## amorphous WO3 with 4.1 OH per nm² (a model of tungsten's native oxide), reaction O-H* + HfCl4 → O-HfCl3* + HCl at a full inhibitor layer of acetic acid (bound by AcOH + OH* → C2H3O2* + H2O; 3.4 per nm²), less one molecule per cell,, 1.46 nm² cell
optB88-vdW//r2SCAN+rVV10 results
remark: not checked against measurements; one patch of a glass that a learned potential made; other bonds change too
reaction energy (from the separated reactants to the separated products): -0.34 eV

## cyclo[BBB](ad) → BBB(ad) isomerization at the Ru(10-15) surface
r2SCAN+rVV10//rev-vdW-DF2 results
remark: not checked against measurements
reaction energy (each species adsorbed separately): -0.53 eV

## reaction CH3C(CH2)CH2* + O* → CH3C(CH)CH2* + OH* on the Mo(321) surface
optB88-vdW//rev-vdW-DF2 results
remark: not checked against measurements
reaction energy (each species adsorbed separately): 0.53 eV

## decomposition of surface-bound SiC into carbon and Si adatoms on Ir(111)
RPBE//rev-vdW-DF2 results
remark: not checked against measurements
reaction energy (each species adsorbed separately): -0.49 eV

## CH3C(C)CH2* → CH3C(C)CH* + H* on the Al-terminated RuAl(100) surface
rev-vdW-DF2 results
remark: not checked against measurements
reaction energy (each species adsorbed separately): 0.40 eV

## Ti(NH)Br* → TiNBr* + H* on N/Ti-terminated TiN(100)
rev-vdW-DF2 results
remark: this method puts whole depositions too far uphill
reaction energy (each species adsorbed separately): 0.98 eV

## the reaction Ti(N(CH3)2)2Cl2* + Al* → Ti(N(CH3)2)2Cl* + AlCl* on Al-terminated γ-TiAl(110)
RPBE//rev-vdW-DF2 results
remark: this method puts whole depositions too far uphill
reaction energy (each species adsorbed separately): -0.95 eV

## bare W(110) surface, reaction HfCl4 → HfCl3* + Cl* at a full inhibitor layer of dichlorodimethylsilane (bound by SiMe2Cl2 → SiC2H6* + 2 Cl*; 2.0 per nm²), 1.48 nm² supercell
optB88-vdW//r2SCAN+rVV10 results
remark: not checked against measurements; the inhibitors move aside, over an unknown barrier
reaction energy (from the separated reactants to the adsorbed products): -0.85 eV

## reaction Ta(N(CH3)2)2(NH3)* → Ta(N(CH3)2)2* + NH3* on N-terminated ε-TaN(10-11)
optB88-vdW//rev-vdW-DF2 results
remark: this method puts whole depositions too far uphill
reaction energy (each species adsorbed separately): -0.47 eV

## CH3N(C)CH2CH* → CH3N(C)CH2C* + H* on Al/Co-terminated CoAl(110)
rev-vdW-DF2 results
remark: not checked against measurements; the program warned about an electronic state
reaction energy (each species adsorbed separately): -0.66 eV

## elementary step CHCHCCH* + * → CHCHC* + CH* on Rh(111)
optB88-vdW//rev-vdW-DF2 results
remark: not checked against measurements
reaction energy (each species adsorbed separately): -0.07 eV

## hydrogen-terminated Si(110) surface, reaction SiHSiH3(g) + H* → SiH2(SiH3)* (insertion in a surface bond) at a surface Si atom, 1.25 nm² surface cell
RPBE//r2SCAN+rVV10 results
remark: not checked against measurements; a structure isn't fully relaxed
reaction energy (from the separated reactants to the product): -2.11 eV

## a-MgSiO3, reaction Si-O + HF → Si-F + H-O of one molecule with one Si-O bond, at one typical 1.7 Å bond of the attacked SiO4 unit, leaving O shared by 2 Si and 1 Mg, its other bonds at 110° and 111° to this one
r2SCAN on r2SCAN+rVV10 geometries results
remark: the same calculation in r2SCAN+rVV10 missed its lab check on reaction energies; a learned potential made the glass; other bonds change too; the search is unsure in glasses with a metal; the search may have missed a lower form
reaction energy (from the free gas and the empty glass, negative if favourable): -0.81 eV

## SiH3I* → SiH2I* + H* on Ni/Si-terminated NiSi(111)
r2SCAN+rVV10//rev-vdW-DF2 results
remark: not checked against measurements
reaction energy (each species adsorbed separately): -1.41 eV

## surface reaction SiH2N(CH3)2(a) → N(CH3)2(a) + SiH2(a) on ZrSi2(021) terminated by Si (cell with c < a < b)
r2SCAN+rVV10//rev-vdW-DF2 results
remark: not checked against measurements
reaction energy (each species adsorbed separately): -0.72 eV

## bare Pt(111), reaction Ru(tmm)(CO)3 → C7H5O3Ru* + H* (by C-H scission; Ru(tmm)(CO)3 = tricarbonyl(trimethylenemethane)ruthenium) at a full inhibitor layer of (dimethylamino)trimethylsilane (bound by SiMe3(NMe2) → SiC5H14N* + ½ H2; 1.8 per nm²), 1.67 nm² cell
rev-vdW-DF2//r2SCAN+rVV10 results
remark: not checked against measurements; other bonds change too; the inhibitors move aside, over an unknown barrier
reaction energy (from the separated reactants to the adsorbed products): -0.51 eV

## amorphous SiO2 surface with an OH density of 4.1 nm⁻², reaction O-H* + MoO2Cl2 → O-MoO2Cl* + HCl at a full inhibitor layer of (3-aminopropyl)triethoxysilane (bound by APTES + H* → SiC7H18NO2* + C2H6O; 1.4 per nm²), 1.45 nm² supercell
r2SCAN+rVV10 results
remark: not checked against measurements; one patch of a glass that a learned potential made; the slab has a lower form
reaction energy (from the separated reactants to the adsorbed products): -0.04 eV

## SiH2I2* → SiHI2* + H* on the Si-terminated tetragonal WSi2(112) surface
RPBE//rev-vdW-DF2 results
remark: not checked against measurements
reaction energy (each species adsorbed separately): -1.27 eV

## amorphous Ta2O5 surface with an OH density of 4.7 nm⁻², reaction Mo(CO)6 → Mo(CO)5* + CO, 1.27 nm² supercell
optB88-vdW//r2SCAN+rVV10 results
remark: not checked against measurements; one patch of a glass that a learned potential made; the slab has a lower form
reaction energy (from the separated reactants to the adsorbed products): -0.29 eV
reaction energy (from the separated reactants to the separated products): 0.07 eV
desorption energy of the gaseous product: 0.36 eV

## reaction Ir(Me-amd)(CO)* → Ir(Me-amd)* + CO* on Si-terminated IrSi(011) (axes b < a < c), Me-amd: N,N'-dimethylacetamidinate
RPBE//rev-vdW-DF2 results
remark: this method puts whole depositions too far uphill
reaction energy (each species adsorbed separately): 0.60 eV

## methylated silica glass (SiCOH) with three Si atoms for every two methyl groups (simulation cell Si27C18O45H54), reaction Si-CH3 + H2O → Si-OH + CH4 of one molecule with one Si-CH3 bond, single typical site: bond length 1.84 Å, Si under attack with 3 O and 1 C neighbors, departing C with 3 H and 1 Si neighbors and angles to the bond of 109°, 110° and 113°
r2SCAN+rVV10 results
remark: this method missed its lab check on reaction energies; the glass is a bond-switching model
reaction energy (from the free gas and the empty glass, with the by-product removed to the gas, negative if favourable): -1.18 eV

## reaction Ta((CH3)3CN)(N(CH3)2)3* + H* → Ta((CH3)3CN)(N(CH3)2)2* + HN(CH3)2* on Si-terminated TaSi2(10-12)
r2SCAN+rVV10//rev-vdW-DF2 results
remark: this method puts whole depositions too far uphill
reaction energy (each species adsorbed separately): -1.20 eV

## amorphous Al2O3 surface with an OH density of 7.2 nm⁻², reaction HCOOH → CHO2* + H*, 1.11 nm² supercell
HSE06-D3(BJ)//r2SCAN+rVV10 results
remark: not checked against measurements; one patch of a glass that a learned potential made; the slab has a lower form
reaction energy (from the separated reactants to the adsorbed products): -1.34 eV

## reaction CCC* → C2* + C* on Si-terminated TiSi(210) (axes b < c < a)
r2SCAN+rVV10//rev-vdW-DF2 results
remark: not checked against measurements; the surface itself rearranges
reaction energy (each species adsorbed separately): 0.84 eV